First-principles data

DD-PBE0 on HSE06 geometries predicts that substitutional phosphorus on the carbon site neighboring substitutional vanadium on the silicon site in 4H-SiC (space group P6₃mc, no. 186) (4H polytype, charge 0, spin 1, on the quasi-cubic site of C and the quasi-cubic site of Si, about C3v symmetry, nucleus: C with 4 Si at 1.93 to 1.94 Å and 1 V at 2.47 Å, 2.47 Å from the atom with the most spin) has an isotropic ¹³C hyperfine coupling constant of -2.44 MHz, a dipolar ¹³C hyperfine coupling constant T (A∥ = a_iso + 2T) of 0.09 MHz and a local spin population from Voronoi analysis of 0.027 electrons.

r2SCAN on HSE06 geometries gives a substitutional gold dopant in C (space group Fd3̄m, no. 227) (charge -2, spin 1/2, about Cs symmetry, nucleus: C with 4 C at 1.49 to 1.57 Å, 1.49 Å from the atom with the most spin, mean of 2 alike) (remark: in a test radical the isotropic part was over 25% off the all-electron value) an isotropic ¹³C hyperfine coupling constant of -18.2 MHz and a dipolar ¹³C hyperfine coupling constant T (A∥ = a_iso + 2T) of -0.44 MHz.